Calculated properties

At the HSE06 hybrid DFT level, the Ti–O complex (Ti_{Si}–O_{i}) in 4H-SiC (4H polytype, charge -1, spin 1/2, on the quasi-cubic site of Si, about Cs symmetry, nucleus: Si with 4 C at 1.87 to 1.89 Å, 5.21 Å from the atom with the most spin) (remark: this charge is never the stable one; sensitive to the k-mesh; rough, as it's sensitive to the k-mesh; the isotropic part lacks core polarization) shows a weakest principal silicon-29 hyperfine coupling of -10.6 MHz, an intermediate-magnitude principal value of the ²⁹Si hyperfine tensor of -10.7 MHz and a ²⁹Si A-tensor eigenvalue of greatest magnitude of -12.6 MHz.